DFT results

Compound  Symmetry  Functional  Result
tetragonal magnesium platinum silicide (MgPt7Si2)  No. 139  r²SCAN  mean Bader charge (Mg) 1.67 e; mean Bader charge (Pt) -0.72 e; mean Bader charge (Si) 1.67 e
stannite CuZn2InS4  I-42m  r²SCAN  mean Bader charge (Cu) 0.53 e; mean Bader charge (Zn) 0.95 e; mean Bader charge (In) 1.33 e; mean Bader charge (S) -0.94 e
orthorhombic ZrCo5Ga7 intermetallic  No. 44  r²SCAN  mean Bader charge (Zr) 1.56 e; mean Bader charge (Co) -0.29 e; mean Bader charge (Ga) -0.02 e
triclinic KFeHBP2O9  No. 2  r2SCAN+U  mean Bader charge (K) 0.89 e; mean Bader charge (Fe) 2.07 e; mean Bader charge (H) 0.62 e; mean Bader charge (B) 2.46 e; mean Bader charge (P) 3.90 e; mean Bader charge (O) -1.54 e
trigonal Tl3Sc(PO4)2  No. 164  r²SCAN  mean Bader charge (Tl) 0.81 e; mean Bader charge (Sc) 2.22 e; mean Bader charge (P) 3.87 e; mean Bader charge (O) -1.55 e
monoclinic LaIrIn intermetallic  No. 12  r²SCAN  mean Bader charge (La) 1.43 e; mean Bader charge (Ir) -1.34 e; mean Bader charge (In) -0.09 e
La2IrSn2  C2/m  r²SCAN  mean Bader charge (La) 1.44 e; mean Bader charge (Ir) -1.66 e; mean Bader charge (Sn) -0.61 e
HfTiRh2  Fm-3m  r²SCAN  mean Bader charge (Hf) 1.63 e; mean Bader charge (Ti) 1.43 e; mean Bader charge (Rh) -1.53 e
monoclinic C18H13FO2  No. 4  r2SCAN+rVV10  mean Bader charge (C) 0.09 e; mean Bader charge (H) 0.11 e; mean Bader charge (O) -1.22 e; mean Bader charge (F) -0.70 e
triclinic sodium cobalt oxide (Na3CoO3)  No. 2  r2SCAN+U  mean Bader charge (Na) 0.86 e; mean Bader charge (Co) 1.48 e; mean Bader charge (O) -1.35 e
orthorhombic Cr4Rh3Pt intermetallic  No. 51  r²SCAN  mean Bader charge (Cr) 0.85 e; mean Bader charge (Rh) -0.75 e; mean Bader charge (Pt) -1.13 e
orthorhombic La3CuAu3 intermetallic  No. 44  r²SCAN  mean Bader charge (La) 1.52 e; mean Bader charge (Cu) -0.48 e; mean Bader charge (Au) -1.36 e
monoclinic platinum gallium germanide (Pt4Ga3Ge)  No. 6  r²SCAN  mean Bader charge (Pt) -0.77 e; mean Bader charge (Ga) 0.81 e; mean Bader charge (Ge) 0.67 e
orthorhombic Sr2YMn2GaO7  No. 46  r2SCAN+U  mean Bader charge (Sr) 1.60 e; mean Bader charge (Y) 2.19 e; mean Bader charge (Mn) 1.43 e; mean Bader charge (Ga) 1.86 e; mean Bader charge (O) -1.44 e
orthorhombic C3H6P2O3  No. 31  r2SCAN+rVV10  mean Bader charge (C) -0.13 e; mean Bader charge (H) 0.08 e; mean Bader charge (P) 1.97 e; mean Bader charge (O) -1.34 e
triclinic C15H10Cl2N4O2  No. 2  r2SCAN+rVV10  mean Bader charge (C) 0.48 e; mean Bader charge (H) 0.08 e; mean Bader charge (O) -1.20 e; mean Bader charge (N) -1.28 e; mean Bader charge (Cl) -0.23 e
orthorhombic Y3RhPt2 intermetallic  No. 65  r²SCAN  mean Bader charge (Y) 1.71 e; mean Bader charge (Rh) -1.58 e; mean Bader charge (Pt) -1.77 e
orthorhombic GaSbS3  No. 62  r2SCAN+rVV10  mean Bader charge (Ga) 1.31 e; mean Bader charge (Sb) 1.29 e; mean Bader charge (S) -0.87 e
orthorhombic Sn2SbTe4  No. 65  r2SCAN+rVV10  mean Bader charge (Sn) 0.70 e; mean Bader charge (Sb) 0.65 e; mean Bader charge (Te) -0.51 e
Tl3CuBr9  Cc  r2SCAN+U+rVV10  mean Bader charge (Tl) 0.96 e; mean Bader charge (Cu) 0.81 e; mean Bader charge (Br) -0.41 e
rhombohedral silver magnesium neptunium oxide (AgMg2NpO6)  No. 146  r²SCAN  mean Bader charge (Ag) 0.80 e; mean Bader charge (Mg) 1.77 e; mean Bader charge (Np) 2.85 e; mean Bader charge (O) -1.20 e
tetragonal niobium palladium silicide (Nb5Pd4Si4)  No. 87  r²SCAN  mean Bader charge (Nb) 0.98 e; mean Bader charge (Pd) -0.82 e; mean Bader charge (Si) -0.41 e
Zr6CoAl2  P-62m  r²SCAN  mean Bader charge (Zr) 0.85 e; mean Bader charge (Co) -2.12 e; mean Bader charge (Al) -1.49 e
tetragonal Sr2CaMg3Sn4 intermetallic  No. 115  r²SCAN  mean Bader charge (Sr) 1.40 e; mean Bader charge (Ca) 1.30 e; mean Bader charge (Mg) 1.40 e; mean Bader charge (Sn) -2.08 e
monoclinic ordered Ga0.625Al0.375  No. 12  r²SCAN  mean Bader charge (Ga) -0.36 e; mean Bader charge (Al) 0.60 e
Mn2Pd8Te  Immm  r²SCAN  mean Bader charge (Mn) 0.94 e; mean Bader charge (Pd) -0.29 e; mean Bader charge (Te) 0.47 e
In4Bi3  R-3  r2SCAN+rVV10  mean Bader charge (In) 0.27 e; mean Bader charge (Bi) -0.36 e
ZrCuAgAl  F-43m  r²SCAN  mean Bader charge (Zr) 1.51 e; mean Bader charge (Cu) -0.95 e; mean Bader charge (Ag) -1.31 e; mean Bader charge (Al) 0.75 e
orthorhombic lanthanum zinc gallium germanide (LaZn2GaGe)  No. 44  r²SCAN  mean Bader charge (La) 1.48 e; mean Bader charge (Zn) -0.21 e; mean Bader charge (Ga) -0.16 e; mean Bader charge (Ge) -0.90 e
hexagonal Pd3AgAu3 intermetallic  No. 176  r²SCAN  mean Bader charge (Pd) 0.01 e; mean Bader charge (Ag) 0.21 e; mean Bader charge (Au) -0.08 e
tetragonal Rh2In2Ga intermetallic  No. 127  r²SCAN  mean Bader charge (Rh) -0.76 e; mean Bader charge (In) 0.56 e; mean Bader charge (Ga) 0.40 e
tetragonal LaScTiIr2 intermetallic  No. 119  r²SCAN  mean Bader charge (La) 1.51 e; mean Bader charge (Sc) 1.46 e; mean Bader charge (Ti) 1.29 e; mean Bader charge (Ir) -2.13 e